HSE06 on r2SCAN geometries gives an In atom (bonded to 6 O; to 5 O without the defect; 3.84 Å from the defect) at an O vacancy (charge +2; the missing O was bonded to 3 In and 1 Zn; nearest metals In at 2.1 Å, In at 2.2 Å, Zn at 2.4 Å, In at 2.8 Å and Zn at 3.5 Å) in a-InGaZnO (In:Ga:Zn = 1:1:2) (remark: such values missed their lab check, which had only other elements; a learned potential made the glass; includes a lasting rearrangement of the glass) a ¹¹⁵In NQCC (C_Q) of 164 MHz.